intermetallic PtPd₂Al in I4/mcm, No. 140; HSE06; density of states within about 0.4 eV of the Fermi energy: 0.422 states/eV per atom
NiIr3Co4 in C222; LDA; density of states within about 0.4 eV of the Fermi energy: 1.542 states/eV per atom; spin polarization P close to the Fermi level: -13.37 %; maximum local spin moment: 1.150 μ_B
Nb₄C₃N in Fmm2, No. 42; HSE06; density of states within about 0.4 eV of the Fermi energy: 0.506 states/eV per atom; ω_max(Γ) of the simulation cell: 604.3 1/cm; mixing energy relative to NbN and NbC in the P-6m2 structure: -14.82 meV per atom
intermetallic PrScPt₂Zn in F222, No. 22; PBEsol; density of states within about 0.4 eV of the Fermi energy: 1.776 states/eV per atom; spin polarization P close to the Fermi level: 64.88 %; maximum local spin moment: 2.011 μ_B
Ti4SnGeAs2Te4 in I-42m; r2SCAN+D3(BJ); density of states within about 0.4 eV of the Fermi energy: 0.492 states/eV per atom
Ni3In in P63/mmc; HSE06; density of states within about 0.4 eV of the Fermi energy: 0.366 states/eV per atom; spin polarization P close to the Fermi level: -23.28 %; maximum local spin moment: 0.613 μ_B
Sr₆AlFeO₂ (strontium aluminum iron oxide) in Fm-3m, No. 225; r2SCAN; density of states within about 0.4 eV of the Fermi energy: 0.774 states/eV per atom; spin polarization P close to the Fermi level: -70.46 %; maximum local spin moment: 2.767 μ_B
AlB2-type LuB₂; TM; density of states within about 0.4 eV of the Fermi energy: 0.280 states/eV per atom
HfMoSn₂S₈ (hafnium molybdenum tin sulfide) in C2/m, No. 12, at a pressure of 2 GPa; r2SCAN+SOC; density of states within about 0.4 eV of the Fermi energy: 0.431 states/eV per atom
ordered BaSn₀.₅Ge₀.₅ in C2, No. 5; r2SCAN+SOC; density of states within about 0.4 eV of the Fermi energy: 0.399 states/eV per atom
intermetallic Pd₂Ag₂Ga in Fmmm, No. 69; LDA; density of states within about 0.4 eV of the Fermi energy: 0.275 states/eV per atom
CdPbGeO4 in Pmc21, -0.8% biaxial strain in the (100) plane; AM05; density of states within about 0.4 eV of the Fermi energy: 0.125 states/eV per atom
Mg₂Pd₃As (magnesium palladium arsenide) in C2/m, No. 12; LDA; density of states within about 0.4 eV of the Fermi energy: 0.359 states/eV per atom
Y₂PdPtAu₂Ag₂ in C222, No. 21; LDA; density of states within about 0.4 eV of the Fermi energy: 0.388 states/eV per atom
Co₄AlSi₃ (cobalt aluminum silicide) in Im-3m, No. 229; PBEsol; density of states within about 0.4 eV of the Fermi energy: 0.558 states/eV per atom; spin polarization P close to the Fermi level: -32.30 %; G_VRH: 93.18 GPa; Hill-averaged Young's modulus: 246.2 GPa; ω_max(Γ) of the simulation cell: 407.6 1/cm; maximum local spin moment: 0.656 μ_B
intermetallic PdAu in R-3m, No. 166; r2SCAN; density of states within about 0.4 eV of the Fermi energy: 0.748 states/eV per atom; ω_max(Γ) of the simulation cell: 189.8 1/cm
Pt₂B (platinum boride) in Pnnm, No. 58; r2SCAN+SOC; density of states within about 0.4 eV of the Fermi energy: 0.316 states/eV per atom
Sc2CoIn in Cmmm; HSE06 (remark: doubtful: it relaxed to a cell whose proportions differ from the given one's by over 8%); density of states within about 0.4 eV of the Fermi energy: 0.337 states/eV per atom; spin polarization P close to the Fermi level: 13.42 %; maximum local spin moment: 1.851 μ_B
TiRh2Sn in Fmmm; r2SCAN+SOC; density of states within about 0.4 eV of the Fermi energy: 0.549 states/eV per atom
W₄V₂CN₅ in P3m1, No. 156, at the lattice parameters of Nb₄V₂CN₅; LDA; density of states within about 0.4 eV of the Fermi energy: 0.536 states/eV per atom
BaCaSi4 in C2221; HSE06; density of states within about 0.4 eV of the Fermi energy: 0.112 states/eV per atom; G_VRH: 34.77 GPa; Hill-averaged Young's modulus: 88.07 GPa; ω_max(Γ) of the simulation cell: 435.7 1/cm; mixing energy relative to BaSi₂ and CaSi₂ in the P4332 structure: 6.909 meV per atom; Poisson's ratio (Hill): 0.266
HfWTiN₃ (hafnium tungsten titanium nitride) in P-3m1, No. 164; r2SCAN; density of states within about 0.4 eV of the Fermi energy: 0.443 states/eV per atom
intermetallic Rh₃NiAl₂ in P4/mmm, No. 123; r2SCAN; density of states within about 0.4 eV of the Fermi energy: 0.496 states/eV per atom; spin polarization P close to the Fermi level: -54.93 %; ω_max(Γ) of the simulation cell: 378.2 1/cm; maximum local spin moment: 1.103 μ_B
Ca₃LaFe₄C₄ (calcium lanthanum iron carbide) in I4mm, No. 107, biaxially strained by -1% in the (100) plane; MS-B86bl; density of states within about 0.4 eV of the Fermi energy: 0.732 states/eV per atom
Pb₄Cu₂SeTe₅ in P3m1, No. 156; LDA; density of states within about 0.4 eV of the Fermi energy: 0.429 states/eV per atom
intermetallic ZrTi₂ZnIn₂ in I4/mmm, No. 139; LDA; density of states within about 0.4 eV of the Fermi energy: 0.913 states/eV per atom
Nb₂S (niobium sulfide) in P4/nmm, No. 129; OFR2; density of states within about 0.4 eV of the Fermi energy: 0.580 states/eV per atom
MnPt in Pmma; LDA (VWN); density of states within about 0.4 eV of the Fermi energy: 0.630 states/eV per atom; maximum local spin moment: 3.443 μ_B; vs measured: MnPt (ordered): ordered moment 4.3 μB (for Mn, neutron diffraction)
intermetallic MnW₃V₈ in P-4m2, No. 115; SCAN; density of states within about 0.4 eV of the Fermi energy: 0.747 states/eV per atom; spin polarization P close to the Fermi level: 32.39 %; maximum local spin moment: 3.467 μ_B
In₄Ni₄Bi₃Sb (indium nickel bismuth antimonide) in P-43m, No. 215; SOGGA; density of states within about 0.4 eV of the Fermi energy: 0.446 states/eV per atom; mixing energy relative to InNiSb and InNiBi in the F-43m structure: -0.238 meV per atom
Zr₄Ti₄Si₃Ge in I4mm, No. 107; LDA; density of states within about 0.4 eV of the Fermi energy: 0.845 states/eV per atom
Sc₆Sn₂SiTe₃ in C2/m, No. 12, at a pressure of 1.5 GPa; revTPSS; density of states within about 0.4 eV of the Fermi energy: 0.319 states/eV per atom